a parallel bilayer of GaSe sliding from AbbA BccB to AbbA CaaC stacking, under a vertical pressure of 4 GPa, sites lettered from the bottom, anions in capitals; rev-vdW-DF2 (remark: the same calculation in r2SCAN+rVV10 missed its lab check; sensitive to the choice of valence shells); width of a shear domain wall (Frenkel-Kontorova model): 2.28 nm
sliding vdW homobilayer of GaS (0° twist, initial stacking AbbA BccB, final stacking AbbA CaaC), compressed along the stacking direction at 1 GPa, stacking written bottom first, anions in caps; r²SCAN+rVV10 (remark: this method missed its lab check); width of a shear domain wall (Frenkel-Kontorova model): 3.65 nm
WSSe bilayer undergoing AbA BcB → AbA CaC interlayer sliding, layers Se-W-S (lower) and S-W-Se (upper) counted from the bottom, biaxially strained by +2%, stacking written from the bottom layer up, anion sites capitalized; r²SCAN+rVV10 (remark: this method missed its lab check); width of a shear domain wall (Frenkel-Kontorova model): 4.03 nm
antiparallel bilayer of Bi2Te3 sliding from AbCaB CbAcB to AbCaB AcBaC stacking, anion positions in capital letters, lowest atomic plane first; r²SCAN+rVV10 (remark: this method missed its lab check); width of a shear domain wall (Frenkel-Kontorova model): 3.55 nm
bilayer of WSiGeN4 (N-Ge-N-W-N-Si-N from the bottom) on WSiGeN4 (N-Si-N-W-N-Ge-N from the bottom) sliding from AbBcBbA BcCaCcB to AbBcBbA CaAbAaC stacking, anion positions in capital letters, lowest atomic plane first; rev-vdW-DF2 (remark: the same calculation in r2SCAN+rVV10 missed its lab check); width of a shear domain wall (Frenkel-Kontorova model): 7.13 nm
MoSSe bilayer undergoing AbA BcB → AbA CaC interlayer sliding, layers Se-Mo-S (lower) and S-Mo-Se (upper) counted from the bottom, compressed along the stacking direction at 4 GPa, stacking written bottom first, anions in caps; rev-vdW-DF2 (remark: the same calculation in r2SCAN+rVV10 missed its lab check; sensitive to the choice of valence shells); width of a shear domain wall (Frenkel-Kontorova model): 2.40 nm
an antiparallel bilayer of CdI2-type CaBr2 sliding from AbC AcB to AbC BaC stacking, sites lettered from the bottom, anions in capitals; r²SCAN+rVV10 (remark: this method missed its lab check); width of a shear domain wall (Frenkel-Kontorova model): 3.06 nm